Task: estimate the PET-OMAD-S (machine-learned potential) result for Sr6N2BiAs (space group Fm-3m) (lattice parameters set to Sr6N2BiSb values).
Answer: G_H 42.43 GPa, Young's modulus (Voigt–Reuss–Hill average) 98.55 GPa, elastic stiffness c11 110.7 GPa, elastic stiffness c12 17.37 GPa, elastic stiffness c44 39.81 GPa and VRH Poisson's ratio 0.161

Task: estimate the PET-OMat-S (machine-learned potential) result for Na6InAuS4 (space group R-3).
Answer: G_H 6.75 GPa, Young's modulus (Voigt–Reuss–Hill average) 18.27 GPa, elastic stiffness c11 27.14 GPa, elastic stiffness c12 15.16 GPa, elastic stiffness c13 13.56 GPa and elastic stiffness c33 54.58 GPa

Q: What does SevenNet-l3i5 (machine-learned potential) give for Sr5Ag4Al (space group P4/mmm)?
A: The G_H is 13.44 GPa, the Young's modulus (Voigt–Reuss–Hill average) is 34.03 GPa, the elastic stiffness c11 is 42.17 GPa, the elastic stiffness c12 is 13.80 GPa, the elastic stiffness c13 is 15.69 GPa and the elastic stiffness c33 is 44.13 GPa.

Task: estimate the PET-OMat-S (machine-learned potential) result for Ga2AlN3 (space group P-3m1).
Answer: G_H 147.0 GPa, Young's modulus (Voigt–Reuss–Hill average) 358.6 GPa, elastic stiffness c11 460.7 GPa, elastic stiffness c12 112.3 GPa, elastic stiffness c13 66.77 GPa and elastic stiffness c33 507.1 GPa